DFT results

crystal; symmetry; functional; remark; formation energy [eV per atom]; measured
Br8PdPt; Imm2, #44; RPBE; -; -0.3; -
BaHfO6SrTi; F-43m, #216; LAK; -; -3.6; -
Li4TiCO6; C2; DFT-PBEsol; -; -2.2; -
In3N4Sc; Pm, #6; DFT-PBE; doubtful: it includes the strain energy of another functional's geometry; -0.3; -
HfSi4C5; I-4; MACE-MPA-0 (machine-learned potential); -; -0.1; -
Na2O4TaZn; P-6m2, #187; PW91; -; -1.9; -
14H-carborundum; -; DFT-PBE; -; -0.3; SiC (β, cubic, F-43m): formation enthalpy -65.3 kJ/mol (298 K)
La2O6ScTi; P4/mmm, #123; DFT-PBE; -; -3.3; -
Ag3Bi; Pmm2; rSCAN; doubtful: it includes the strain energy of another functional's geometry; 0.1; -
AlBiO3; P4mm, #99; WC; -; -2.1; -
O8Ti2WZr; Pmmm, #47; DFT-PBEsol; -; -2.8; -
GePd2Si; P4/mmm, #123; MACE-MPA-0 (machine-learned potential); doubtful: it relaxed to a cell whose proportions differ from the given one's by over 8%; -0.3; -
iron palladium; Pm-3m, #221; DFT-PBE; not the ground state; 0.1; -
Cd2Se2Te3Zn3; Cm, #8; DFT-PBE; -; -0.5; -
MnZnTe2; R-3m; MACE-MPA-0 (machine-learned potential); -; -0.2; -
Ba2O6SnTi; Pmm2, #25; revPBE; doubtful: it includes the strain energy of another functional's geometry; -2.4; -
Ag7Li; Fm-3m, #225; DFT-PBEsol; -; -0.1; -
BaNb2O6Sr; P4/mmm, #123; DFT-PBE; -; -2.8; -
HgS8Zn7; P3m1, #156; DFT (LDA); -; -0.8; -
GaInAsN; P3m1; SCAN; doubtful: it includes the strain energy of another functional's geometry; 0.2; -
MgO2; P42/mnm; revTPSS; doubtful: it includes the strain energy of another functional's geometry; -0.8; MgO2 (Pa-3): formation enthalpy -148.9 kcal/mol (298 K)
BCTa4; P4/mcc, #124; PET-OMAD-S (machine-learned potential); -; -0.4; -
AgAuIn8; C222, #21; WC; doubtful: it includes the strain energy of another functional's geometry; -0.1; -
HfN; P63/mmc; DFT-r2SCAN; doubtful: it includes the strain energy of another functional's geometry; -1.9; HfN (NaCl type, Fm-3m): formation enthalpy -369.4 kJ/mol
Nb2O9Pb3Zr; P4/mmm, #123; DFT-r2SCAN; -; -2.4; -
AgS3W3; P63/m, #176; PET-MAD-S 1.6 (machine-learned potential); -; -0.3; -
PbSnCO; P3m1; rev-vdW-DF2; -; 0.0; -
TaNbAl4; P2; PET-MAD-S 1.6 (machine-learned potential); -; -0.2; -
CGaPr3; Pm-3m, #221; SevenNet-l3i5 (machine-learned potential); -; -0.2; -
yttrium sesquioxide; R-3c, #167; DFT (LDA); doubtful: it includes the strain energy of another functional's geometry; -3.9; Y2O3 (cubic, Ia-3): formation enthalpy -455.4 kcal/mol, or -3.95 eV/atom (298 K)
AlCrMn2N; P4/mmm, #123; PET-OMat-S (machine-learned potential); -; -0.4; -
GaSb2Y; P3m1, #156; MACE-MPA-0 (machine-learned potential); -; -0.3; -